Simulation summary

HSE06 predicts that SiBCP in R3m has a calculated direct band gap of 3.39 eV.